Calculated properties

With r2SCAN, we obtain for Fe on Ag's site at the coherent twin boundary on (111) in Ag (Fm-3m) (remark: not checked against measurements; an electronic state is unsure) a segregation energy (on the site nearest the fault plane, negative if bound) of 0.022 eV and a segregation energy (on the lowest site near the fault, negative if bound) of 0.006 eV.
Calculations on an adlayer of dmbd on Al-terminated RuAl(100) (1.07 nm² cell, dmbd: 2,3-dimethylbutadiene) with r2SCAN+rVV10//rev-vdW-DF2 (remark: not checked against measurements) yield a mean adsorption energy per adsorbate (negative if bound) (0.9 per nm²) of -1.93 eV, a mean adsorption energy per adsorbate (negative if bound) (1.9 per nm²) of -1.74 eV and a mean adsorption energy per adsorbate (negative if bound) (2.8 per nm²) of -1.53 eV.
Calculations on the reaction O-H* + GeCl4 → O-GeCl3* + HCl on a-Al₂O₃ with an OH site density of 7.2 sites/nm² (10 Pa gas pressure, 1.11 nm² cell) with transition-state theory on r2SCAN+rVV10 (remark: this method missed its lab check on sticking probabilities; includes a surface proton's move; one patch of a glass that a learned potential made; the slab has a lower form) yield a log10 of the net rate per site in s⁻¹, ignoring competing reactions (150 °C) of 4.2, a log10 of the net rate per site in s⁻¹, ignoring competing reactions (250 °C) of 4.2, a log10 of the net rate per site in s⁻¹, ignoring competing reactions (350 °C) of 3.9 and a log10 of the net rate per site in s⁻¹, ignoring competing reactions (450 °C) of 3.5.
Calculations on one Zn atom on free-standing monolayer 1T-PtSe2 with one Se vacancy in the upper face (where it lands from below) with r2SCAN+rVV10 yield a Bader charge of Zn of 0.77 e, a Hirshfeld moment of Zn of 0.00 μB, a net spin moment of 0 μB, a shortest Zn-Se distance of 2.31 Å and a shortest Zn-Pt distance of 2.42 Å.
Calculations on the reaction O-H* + MoCl5 → O-MoCl4* + HCl at a full inhibitor layer of (dimethylamino)trimethylsilane (bound by SiMe3(NMe2) + H* → SiC3H9* + C2H7N; 2.0 per nm²), less one molecule per cell, on β-phase Si₃N₄(0001) covered by 6.0 OH and 6.0 NH per nm² (10 Pa gas pressure, 1.50 nm² cell) with transition-state theory on r2SCAN+rVV10 (remark: not checked against measurements; from a constrained structure, not a true saddle; the slab has a lower form; with estimated vibrations) yield a log10 of the net rate per site in s⁻¹, ignoring competing reactions (250 °C) of 1.6, a log10 of the net rate per site in s⁻¹, ignoring competing reactions (400 °C) of 1.2 and a log10 of the net rate per site in s⁻¹, ignoring competing reactions (550 °C) of 0.9.
Calculations on a gallium interstitial (Gaᵢ) in GaN (most stable geometry for each charge state) with HSE06 (remark: a charge isn't stable at this strain; not checked against measurements) yield a transition level above the valence band top at -2% biaxial strain in the (001) plane (+2/+1) of 1.709 eV.
Calculations on near-interfacial V_O defect with one H atom added, a-HfO₂ on a-In₂O₃ (5.4 angstroms inside the HfO₂ (amorphous) from interface 1) with HSE06 (remark: one site in one model; a nearby site is lower; a lower state of another sort isn't counted; a lower structure may be missing; the passivant doesn't stay bonded at the defect; includes a wider rearrangement of the stack; not checked against measurements) yield a binding energy (positive if bound) relative to a free H atom (Fermi level at the VBM of amorphous In2O3) of 6.85 eV, a binding energy (positive if bound) relative to a free H atom (Fermi level at mid-gap of amorphous In2O3) of 5.83 eV and a binding energy (positive if bound) relative to a free H atom (Fermi level at the CBM of amorphous In2O3) of 4.82 eV.
Calculations on the gas-phase dissociative ionization e⁻ + AlMe2(SMe) → AlMe(SMe)⁺ + CH3 + 2 e⁻ with ωB97M-V//ωB97X-D3(BJ) (remark: not checked against measurements) yield a thermochemical threshold energy at 0 K of 9.96 eV.